yttrium magnesium iodide (Y4MgI) in P-6m2 by DFT-r2SCAN => density 4.45 g/cm³, energy above competing phases 146 meV/atom, cohesive energy 3.50 eV/atom, states at Fermi level 0.69 per eV per atom
Mg-Ir-Al compound MgIr2Al in Fm-3m by DFT-r2SCAN => density 13.02 g/cm³, energy above competing phases 6 meV/atom, cohesive energy 5.65 eV/atom, states at Fermi level 0.23 per eV per atom
Pt2Ir6B8IBr2 in P-1 by DFT-r2SCAN => density 8.64 g/cm³, energy above competing phases 39 meV/atom, cohesive energy 5.92 eV/atom, states at Fermi level 0.08 per eV per atom
manganese cobalt silicide (MnCo2Si2) in P-3m1 by DFT-r2SCAN => density 6.26 g/cm³, energy above competing phases 156 meV/atom, cohesive energy 4.72 eV/atom, states at Fermi level 0.42 per eV per atom